First-principles data

Compound, Case, Method, Mean V-C bond length [Å], Shortest intermolecular H-H contact [Å], Shortest intermolecular C-H contact [Å], Shortest intermolecular C-C contact [Å]
solid V(C13H19)2 (C13H19 has SMILES C=C(C)[CH-]C1=CCC2CC1C2(C)C), "molecular crystal, space group P212121, 8 formula units per primitive cell", rev-vdW-DF2, 2.219, 1.97, 2.61, 3.39